DFT results

According to rev-vdW-DF2, Si2Cl6 adsorbed on Si-terminated IrSi(011) (axes b < a < c) precovered with 3.8 PF3 per nm² (1.57 nm² cell) has a Cl–Si bond length in the adsorbate of 2.05 Å and a Si–Si bond distance in the adsorbate of 2.35 Å. According to rev-vdW-DF2, SiCl4 adsorbed on Si-terminated Mo3Si(110) precovered with 5.9 Si per nm² (1.35 nm² cell) has a Cl–Si bond length in the adsorbate of 2.04 Å. At the rev-vdW-DF2 level, SiH2Cl2/TaSi2(10-12) (Si-terminated, Si precoverage 11.8 nm⁻²) (surface cell area 1.53 nm²) shows a Cl–Si bond length in the adsorbate of 2.06 Å and a r_max(Si–H), adsorbate-internal bonds of 1.49 Å. According to rev-vdW-DF2, SiH2Cl2 on the CH3O-modified NbSi2(10-12) slab (silicon termination, initial CH3O surface density 7.8 per nm²) (surface cell area 1.53 nm²) (remark: the surface itself rearranges; an adsorbed state may be short-lived; it may split as it lands) has a Cl–Si bond length in the adsorbate of 2.06 Å and a Si–H bond length in the adsorbate of 1.48 Å.